{"compound": "Ag3Au2In2", "space_group": "C2/m", "method": "r2SCAN", "mean Bader effective charge Q_B of Ag [e]": 0.04, "mean Bader effective charge Q_B of Au [e]": -0.61, "mean Bader effective charge Q_B of In [e]": 0.55}
{"compound": "LaCoB", "space_group": "P4/nmm, #129", "method": "r2SCAN+rVV10", "mean Bader effective charge Q_B of La [e]": 0.99, "mean Bader effective charge Q_B of Co [e]": -0.18, "mean Bader effective charge Q_B of B [e]": -0.81}
{"compound": "RhSeBr", "space_group": "C2/m, #12", "method": "r2SCAN+rVV10", "mean Bader effective charge Q_B of Rh [e]": 0.42, "mean Bader effective charge Q_B of Se [e]": -0.06, "mean Bader effective charge Q_B of Br [e]": -0.37}
{"compound": "Rb6OsF12", "space_group": "R-3, #148", "method": "r2SCAN", "mean Bader effective charge Q_B of Rb [e]": 0.91, "mean Bader effective charge Q_B of Os [e]": 2.76, "mean Bader effective charge Q_B of F [e]": -0.69}
{"compound": "Cs3Rb3MnCl8", "space_group": "R-3m, #166", "method": "r2SCAN+U+rVV10", "mean Bader effective charge Q_B of Cs [e]": 0.86, "mean Bader effective charge Q_B of Rb [e]": 0.86, "mean Bader effective charge Q_B of Mn [e]": 1.47, "mean Bader effective charge Q_B of Cl [e]": -0.83}
{"compound": "C10H14Cd2Cl4CuN4O8", "space_group": "P-1", "method": "r2SCAN+rVV10", "mean Bader effective charge Q_B of Cl [e]": -0.66}
{"compound": "YPd4Si2", "space_group": "P42/mnm", "method": "r2SCAN", "mean Bader effective charge Q_B of Y [e]": 1.80, "mean Bader effective charge Q_B of Pd [e]": -0.64, "mean Bader effective charge Q_B of Si [e]": 0.38}
{"compound": "NpVF6", "space_group": "Fm-3m, #225", "method": "r2SCAN+U", "mean Bader effective charge Q_B of Np [e]": 2.80, "mean Bader effective charge Q_B of V [e]": 1.74, "mean Bader effective charge Q_B of F [e]": -0.76}
{"compound": "V3SiC", "space_group": "Pnma", "method": "r2SCAN", "mean Bader effective charge Q_B of V [e]": 1.04, "mean Bader effective charge Q_B of Si [e]": -1.35, "mean Bader effective charge Q_B of C [e]": -1.77}
{"compound": "MgAuIn", "space_group": "P-62m, #189", "method": "r2SCAN", "mean Bader effective charge Q_B of Mg [e]": 1.58, "mean Bader effective charge Q_B of Au [e]": -1.77, "mean Bader effective charge Q_B of In [e]": 0.20}
{"compound": "Sc2MgIr2", "space_group": "Immm, #71", "method": "r2SCAN", "mean Bader effective charge Q_B of Sc [e]": 1.59, "mean Bader effective charge Q_B of Mg [e]": 1.52, "mean Bader effective charge Q_B of Ir [e]": -2.35}
{"compound": "Sr3Ag3Au8", "space_group": "Immm", "method": "r2SCAN", "mean Bader effective charge Q_B of Sr [e]": 1.48, "mean Bader effective charge Q_B of Ag [e]": 0.01, "mean Bader effective charge Q_B of Au [e]": -0.56}
{"compound": "KLuZnS3", "space_group": "Cmcm, #63", "method": "r2SCAN", "mean Bader effective charge Q_B of K [e]": 0.85, "mean Bader effective charge Q_B of Lu [e]": 2.00, "mean Bader effective charge Q_B of Zn [e]": 0.85, "mean Bader effective charge Q_B of S [e]": -1.23}
{"compound": "BaCaMg2In4", "space_group": "R-3m, #166", "method": "r2SCAN", "mean Bader effective charge Q_B of Ba [e]": 1.25, "mean Bader effective charge Q_B of Ca [e]": 1.30, "mean Bader effective charge Q_B of Mg [e]": 1.39, "mean Bader effective charge Q_B of In [e]": -1.33}
{"compound": "Pt6Cu3Al", "space_group": "P21/m, #11", "method": "r2SCAN", "mean Bader effective charge Q_B of Pt [e]": -0.57, "mean Bader effective charge Q_B of Cu [e]": 0.40, "mean Bader effective charge Q_B of Al [e]": 2.23}
{"compound": "Hf5Ru4Cu", "space_group": "P4/mmm, #123", "method": "r2SCAN", "mean Bader effective charge Q_B of Hf [e]": 1.54, "mean Bader effective charge Q_B of Ru [e]": -1.62, "mean Bader effective charge Q_B of Cu [e]": -1.22}
{"compound": "Fr(NH3)NH2", "space_group": "Pnma, #62", "method": "r2SCAN", "mean Bader effective charge Q_B of Fr [e]": 0.86, "mean Bader effective charge Q_B of N [e]": -1.28, "mean Bader effective charge Q_B of H [e]": 0.34}
{"compound": "CaY2Se4", "space_group": "Cmcm, #63", "method": "r2SCAN+rVV10", "mean Bader effective charge Q_B of Ca [e]": 1.53, "mean Bader effective charge Q_B of Y [e]": 1.97, "mean Bader effective charge Q_B of Se [e]": -1.37}
{"compound": "Ba6SbP3", "space_group": "P21/m", "method": "r2SCAN+rVV10", "mean Bader effective charge Q_B of Ba [e]": 1.28, "mean Bader effective charge Q_B of Sb [e]": -1.89, "mean Bader effective charge Q_B of P [e]": -1.92}
{"compound": "Ti4CuGe3", "space_group": "I4/mcm", "method": "r2SCAN", "mean Bader effective charge Q_B of Ti [e]": 1.13, "mean Bader effective charge Q_B of Cu [e]": -0.17, "mean Bader effective charge Q_B of Ge [e]": -1.45}
{"compound": "SrPt3Au9", "space_group": "C2/m, #12", "method": "r2SCAN", "mean Bader effective charge Q_B of Sr [e]": 1.52, "mean Bader effective charge Q_B of Pt [e]": -0.21, "mean Bader effective charge Q_B of Au [e]": -0.10}
{"compound": "Fe2Cl3F", "space_group": "C2/m", "method": "r2SCAN+U+rVV10", "mean Bader effective charge Q_B of Fe [e]": 1.42, "mean Bader effective charge Q_B of Cl [e]": -0.68, "mean Bader effective charge Q_B of F [e]": -0.81}
{"compound": "Zr3Ni5", "space_group": "Cmcm", "method": "r2SCAN", "mean Bader effective charge Q_B of Zr [e]": 1.54, "mean Bader effective charge Q_B of Ni [e]": -0.93}
{"compound": "VMnCoGa", "space_group": "P-43m, #215", "method": "r2SCAN", "mean Bader effective charge Q_B of V [e]": 0.84, "mean Bader effective charge Q_B of Mn [e]": -0.14, "mean Bader effective charge Q_B of Co [e]": -0.53, "mean Bader effective charge Q_B of Ga [e]": -0.17}
{"compound": "BaRh4B", "space_group": "P6/mmm, #191", "method": "r2SCAN", "mean Bader effective charge Q_B of Ba [e]": 1.22, "mean Bader effective charge Q_B of Rh [e]": -0.31, "mean Bader effective charge Q_B of B [e]": 0.01}
{"compound": "KCoHfSe3", "space_group": "P21/m, #11", "method": "r2SCAN", "mean Bader effective charge Q_B of K [e]": 0.82, "mean Bader effective charge Q_B of Co [e]": 0.43, "mean Bader effective charge Q_B of Hf [e]": 2.04, "mean Bader effective charge Q_B of Se [e]": -1.10}
{"compound": "Na2U3Se8", "space_group": "C2/m, #12", "method": "r2SCAN+rVV10", "mean Bader effective charge Q_B of Na [e]": 0.87, "mean Bader effective charge Q_B of U [e]": 2.00, "mean Bader effective charge Q_B of Se [e]": -0.97}
{"compound": "MgSn3Se4", "space_group": "R-3m, #166", "method": "r2SCAN+rVV10", "mean Bader effective charge Q_B of Mg [e]": 1.66, "mean Bader effective charge Q_B of Sn [e]": 0.93, "mean Bader effective charge Q_B of Se [e]": -1.12}
{"compound": "Y4NiRh", "space_group": "C2/c", "method": "r2SCAN", "mean Bader effective charge Q_B of Y [e]": 1.23, "mean Bader effective charge Q_B of Ni [e]": -2.12, "mean Bader effective charge Q_B of Rh [e]": -2.80}
{"compound": "TaCoGe", "space_group": "Pnma, #62", "method": "r2SCAN", "mean Bader effective charge Q_B of Ta [e]": 1.24, "mean Bader effective charge Q_B of Co [e]": -0.43, "mean Bader effective charge Q_B of Ge [e]": -0.81}
{"compound": "Ir2CuZn8", "space_group": "Immm", "method": "r2SCAN", "mean Bader effective charge Q_B of Ir [e]": -1.14, "mean Bader effective charge Q_B of Cu [e]": -0.14, "mean Bader effective charge Q_B of Zn [e]": 0.30}
{"compound": "LiMoP2O7", "space_group": "P21", "method": "r2SCAN+U", "mean Bader effective charge Q_B of Li [e]": 0.92, "mean Bader effective charge Q_B of Mo [e]": 2.12, "mean Bader effective charge Q_B of P [e]": 3.89, "mean Bader effective charge Q_B of O [e]": -1.55}